Simulation summary

| Crystal | Symmetry | Method | Volume [Å³ per atom] |
|---|---|---|---|
| Sb6SSe3Te5 | Cm | r2SCAN+D4 | 30.5 |
| WPt8 | I4/mmm | DFT (PBEsol) | 15.0 |
| ordered Hg0.2Zn0.8Te | No. 44 | MACE-MPA-0+D3(BJ) (machine-learned potential) | 29.8 |
| Zr2TaGe6 | C222 | DFT (r2SCAN) | 17.3 |
| PtZn3 | No. 139 | CHGNet 0.3.0 (machine-learned potential) | 14.7 |
| CrRu5 | No. 189 | PET-OMat-S (machine-learned potential) | 13.5 |
| CaBiS2Br | No. 12 | hybrid DFT (HSE06) | 27.8 |
| Fe2Ni3Cu | No. 123 | EAM (force field) | 11.4 |